Formula  Case  Functional  Remark  Rh-Cl bond length in the transition state (breaking bond) [Å]  Magnitude of the imaginary vibrational wavenumber at the saddle point, slab kept rigid [cm^-1]  net QTAIM charge on the adsorbate in the transition state [e]  Zero-point energy correction to the forward activation energy [eV]
reaction RhCl(CO)2* → Rh(CO)2* + Cl* on Si-terminated MnP-type RhSi(011) (axes b < a < c) precovered with 7.6 CH3 per nm²  A = 1.58 nm²  rev-vdW-DF2  the barrier may be too high, as the path starts above the reactants' lowest state; the layer rearranges into a higher form than its reference, and a lower one may exist; the search may have missed a lower arrangement of the layer  2.96  19  -1.21  -0.02